Computed values

Crystal & Symmetry & Case & Theory & Remark & Result \\
\hline
CoFe$_6$ & I4/mmm & - & PBEsol & - & wavenumber of the lowest-lying optical phonon at the Brillouin zone centre (negative if imaginary) 127.5 cm^-1 \\
IrCo7Si8 & R3 & - & r2SCAN & - & unit-cell edge length a 6.272 angstrom; c-axis length 15.38 angstrom \\
Al$_4$GaAs$_2$Sb$_3$ & I$\bar{4}$m2 & (100) surface, 8.4 Å thick film & LDA & - & calculated smallest direct gap 0.809 eV \\
CsBr$_3$ (caesium tribromide) & Pnma & (001) surface, 14.3 Å thick film & WC & - & calculated smallest direct gap 2.321 eV \\
Bi$_2$Mn$_2$Ca & P2$_1$/m & - & PBEsol & not the ground state & longitudinal wave speed c$_L$ in a polycrystal 3.111 km s⁻¹; transverse sound velocity v$_t$ of the polycrystalline aggregate 1.772 km s⁻¹; Debye temperature (elastic) 204.7 K \\
TlK$_2$RbCl$_4$ & P2/m & Br$_\text{Cl}$ defect (next to 3 K, 1 Rb and 2 Tl), 1/16 substitution & HSE06 & - & calculated width of the largest electronic gap close to E$_F$ 5.074 eV; calculated energy separation between the highest filled and lowest empty states 5.074 eV \\
Ru$_2$Cl$_5$Br & Amm2 & Se$_\text{Cl}$ defect (site 1 of 3), 1/20 substitution & HSE06+D3(BJ) & - & near-Fermi-level density of states (DOS, window half-width ≈ 0.4 eV) 0.304 states/eV per atom \\
CsUCuSe3 & Cmcm & neutral Cu-on-U antisite, 36-atom cell & optPBE-vdW & - & near-Fermi-level density of states (DOS, window half-width ≈ 0.4 eV) 0.609 states/eV per atom; DOS spin polarization near E$_F$ 87.99 %; total spin moment per cell 7 Bohr magnetons; highest spin magnetic moment among all atomic sites 1.866 Bohr magnetons \\
theta-TaN & P-6m2 & Na substituting for Ta, 1 in 18 & r2SCAN & - & substitution energy 3.9 eV \\
CuAl2-type In$_2$Ag & - & Zr$_\text{In}$ defect, 1/16 substitution & PET-MAD-S 1.6 (machine-learned potential) & - & substitution energy -0.3 eV \\
InPd$_4$Sr & F$\bar{4}$3m & K$_\text{Sr}$ defect, K doping level: 12.5% & r2SCAN & - & unit-cell edge length a 7.671 angstrom; average bond length at the dopant site (16 nearest neighbors) 3.198 angstrom; volumetric strain based on volume per atom -0.098 % \\
Ni$_3$PtRu$_3$Ge$_4$ & P3m1 & neutral O$_\text{i}$ defect, 33-atom host supercell & r2SCAN & - & maximum atomic displacement in the host lattice 2.195 angstrom \\
ZrSnO4 & I-4m2 & - & mBJ & - & calculated band-gap energy 4.9 eV \\
V$_2$CS$_2$ & P$\bar{3}$m1 & two-dimensional (2D) nanosheet, 3L & r2SCAN+D3(BJ) & - & near-Fermi-level density of states (DOS, window half-width ≈ 0.2 eV) 0.328 states/eV per atom \\
SnCa$_2$Ba & Cmcm & - & r2SCAN+SOC & doubtful: it includes the strain energy of another functional's geometry & ΔE$_f$ -0.6 eV/atom \\
Ru$_5$W & P$\bar{6}$2m & (10$\bar{1}$0) surface, 8.2 Å thick film & HSE06 & - & electron work function 4.3 eV \\
Hf$_2$S$_3$ & C2/m & (010) surface, 15.9 Å thick film & WC & doubtful: it includes the strain energy of another functional's geometry & specific surface energy 0.8 J/m2 \\
TaSr$_7$O$_8$ & Fmm2 & small pair separation & PBEsol & doubtful & pair binding energy (negative = bound) -0.644 eV \\
AuNi$_4$Tb & F$\bar{4}$3m & neutral V$_\text{Tb}$ defect, 24-atom supercell, elemental reference states & r2SCAN & - & formation energy 5.3 eV \\
PtRh$_4$ & I4/m & (101) surface, 9.7 Å thick film & PBEsol & - & near-Fermi-level density of states (DOS, window half-width ≈ 0.2 eV) 1.557 states/eV per atom \\
SnAgSb & Pbca & - & PET-MAD-S 1.6 (machine-learned potential) & - & ΔE$_f$ 0.1 eV/atom \\
Hg$_3$S$_2$Te & Cc & - & PET-OMAD-S (machine-learned potential) & - & V/N 28 Å3/atom \\
TbMg$_3$ & Fm$\bar{3}$m & - & PBEsol & - & highest spin magnetic moment among all atomic sites 5.669 Bohr magnetons \\
K2NiF4-type Ca2SiO4 & I4/mmm & Au substituting for Si, 1 in 5 & PET-OMat-S (machine-learned potential) & - & substitution energy 10.3 eV \\